DFT-PBEsol gives BaPtBi intermetallic in P63/mmc (wavelength: 633, thickness: 10) a color coordinate b* of 21, a metric chroma (C*) of 21, a planar-surface αs of 52 %, a visible light transmission (VLT) at 10 nm film thickness of 47 %, a photon-energy span of the hyperbolic band of 0.24 eV and a ΔR between polarizations at 633 nm of 25 points. DFT-PBEsol gives PtAsS in P213 (wavelength: 633, thickness: 200) a color coordinate b* of -2, a metric chroma (C*) of 7, a planar-surface αs of 52 %, a visible light transmission (VLT) at 200 nm film thickness of 0.0 %, a photon-energy span of the hyperbolic band of 0.00 eV and a ΔR between polarizations at 633 nm of 0 points. DFT-PBEsol predicts that Pd2GaAl in Fm-3m (wavelength: 633, thickness: 10) has a color coordinate b* of 1, a metric chroma (C*) of 16, a planar-surface αs of 30 %, a visible light transmission (VLT) at 10 nm film thickness of 55 %, a photon-energy span of the hyperbolic band of 0.00 eV and a ΔR between polarizations at 633 nm of 0 points. DFT (r2SCAN) gives In4Sn intermetallic in R3m (wavelength: 633, thickness: 10) a color coordinate b* of 0.00, a metric chroma (C*) of 1, a planar-surface αs of 11 %, a visible light transmission (VLT) at 10 nm film thickness of 13 %, a photon-energy span of the hyperbolic band of 0.00 eV and a ΔR between polarizations at 633 nm of 1 points. DFT-PBEsol predicts that Li2AuAl3 intermetallic in P3m1 (wavelength: 300, thickness: 10) has a color coordinate b* of 1, a metric chroma (C*) of 2, a planar-surface αs of 26 %, a visible light transmission (VLT) at 10 nm film thickness of 15 %, a photon-energy span of the hyperbolic band of 0.00 eV and a ΔR between polarizations at 300 nm of 2 points. DFT-PBEsol gives Ti2Au2Al intermetallic in I4/mmm (wavelength: 300, thickness: 10) a color coordinate b* of 5, a metric chroma (C*) of 5, a planar-surface αs of 36 %, a visible light transmission (VLT) at 10 nm film thickness of 16 %, a photon-energy span of the hyperbolic band of 0.00 eV and a ΔR between polarizations at 300 nm of 7 points. DFT-PBEsol gives Sr2Mg17 intermetallic in R-3m (wavelength: 350, thickness: 10) a color coordinate b* of 0.00, a metric chroma (C*) of 0.00, a planar-surface αs of 17 %, a visible light transmission (VLT) at 10 nm film thickness of 28 %, a photon-energy span of the hyperbolic band of 0.00 eV and a ΔR between polarizations at 350 nm of 1 points. DFT-PBEsol gives Ta2BeSi (tantalum beryllium silicide) in Amm2 (wavelength: 633, thickness: 10) a color coordinate b* of 4, a metric chroma (C*) of 4, a planar-surface αs of 44 %, a visible light transmission (VLT) at 10 nm film thickness of 23 %, a photon-energy span of the hyperbolic band of 0.00 eV and a ΔR between polarizations at 633 nm of 2 points. DFT-PBEsol predicts that LiMgIn intermetallic in P63/mmc (wavelength: 800, thickness: 10) has a color coordinate b* of 2, a metric chroma (C*) of 2, a planar-surface αs of 21 %, a visible light transmission (VLT) at 10 nm film thickness of 24 %, a photon-energy span of the hyperbolic band of 0.00 eV and a ΔR between polarizations at 800 nm of 2 points. DFT-PBEsol gives ZnHf2N3 in R3m (wavelength: 633, thickness: 10) a color coordinate b* of 2, a metric chroma (C*) of 11, a planar-surface αs of 58 %, a visible light transmission (VLT) at 10 nm film thickness of 35 %, a photon-energy span of the hyperbolic band of 0.88 eV and a ΔR between polarizations at 633 nm of 26 points. DFT-PBEsol predicts that CaCu2Al2 intermetallic in I4/mmm (wavelength: 555, thickness: 10) has a color coordinate b* of 13, a metric chroma (C*) of 13, a planar-surface αs of 27 %, a visible light transmission (VLT) at 10 nm film thickness of 34 %, a photon-energy span of the hyperbolic band of 0.00 eV and a ΔR between polarizations at 555 nm of 5 points. DFT (r2SCAN) predicts that In3GaSn intermetallic in P21/m (wavelength: 633, thickness: 10) has a color coordinate b* of 0.00, a metric chroma (C*) of 1, a planar-surface αs of 13 %, a visible light transmission (VLT) at 10 nm film thickness of 14 %, a photon-energy span of the hyperbolic band of 0.00 eV and a ΔR between polarizations at 633 nm of 3 points.